Calculated properties

According to Stillinger-Weber (force field), Hg$_5$SSe$_2$Te$_2$ (R3m) has a volume of 30 Å^3/atom.

At the MACE-MPA-0 (machine-learned potential) level, the rubidium lithium strontium phosphide Rb$_2$Li$_2$SrP$_2$ (R$\bar{3}$m) shows a volume of 32 Å^3/atom.